Simulation summary

| Formula | Space group | Functional | Remark | Hole mass (harmonic mean over directions) [m_e] |
|---|---|---|---|---|
| B4Te3SeS4 | P1 | r2SCAN | - | 0.556 |
| Cs2ThBr6 | Fm-3m | HSE06 | doubtful | 1.738 |